PdNi3(010) slab (space group C2/m, no. 12), 5.2 Å slab
functional: MEAM (force field)
surface formation energy: 1.84 J/m²

Mg4Au3Ga(110) slab (space group P4/mmm, no. 123), 6.9 Å slab
functional: PET-OMat-S (machine-learned potential)
surface formation energy: 0.73 J/m²

Mg2CdSe3(010) slab (space group Cc, no. 9), 19.0 Å slab
functional: r²SCAN
surface formation energy: 0.46 J/m²

ZnSb2(100) slab (space group P21/c, no. 14), 9.8 Å slab
functional: vdW-DF2
remark: doubtful: it includes the strain energy of another functional's geometry
surface formation energy: 0.28 J/m²

Cu2GeS3(010) slab (space group Imm2, no. 44), 16.5 Å slab
functional: HSE
remark: doubtful: it includes the strain energy of another functional's geometry
surface formation energy: 0.27 J/m²

MgHg2ZnTe4(11-20) slab (space group R3m, no. 160), 6.8 Å slab
functional: r2SCAN+D4
remark: doubtful: it includes the strain energy of another functional's geometry
surface formation energy: 0.32 J/m²

SbVO4(001) slab (space group P21/c, no. 14), 10.3 Å slab
functional: HSE
remark: not the ground state; doubtful: it includes the strain energy of another functional's geometry
surface formation energy: 1.38 J/m²

Ta3WMn2 (space group P4/mmm), (110) surface, 8.7 Å film
functional: SOGGA
remark: doubtful: it includes the strain energy of another functional's geometry
surface formation energy: 3.25 J/m²

Cu3Nb2O8(010) slab (space group P-1, no. 2), 14.4 Å slab
functional: r²SCAN
remark: not the ground state
surface formation energy: 2.37 J/m²

CuFe2S3(010) slab (space group Pnma, no. 62), 4.8 Å slab
functional: GGA-PBEsol
surface formation energy: 0.88 J/m²

TiNbMnRu(110) slab (space group P4mm, no. 99), 6.4 Å slab
functional: GGA-PBEsol
surface formation energy: 2.90 J/m²

Y2CuAl3(11-20) slab (space group P3m1, no. 156), 4.4 Å slab
functional: GGA-PBEsol
surface formation energy: 1.45 J/m²

VPd2NiGe2(001) slab (space group P21/m, no. 11), 14.4 Å slab
functional: PET-OMat-S (machine-learned potential)
surface formation energy: 1.65 J/m²

BaAuO2(110) slab (space group C2/m, no. 12), 20.6 Å slab
functional: r²SCAN
surface formation energy: 1.16 J/m²

Ca6Zn5Sn (space group Immm), (001) surface, 7.7 Å film
functional: DFT-LDA
surface formation energy: 1.05 J/m²

Ru5Co3(11-20) slab (space group P3m1, no. 156), 4.0 Å slab
functional: PET-OMat-S (machine-learned potential)
surface formation energy: 2.83 J/m²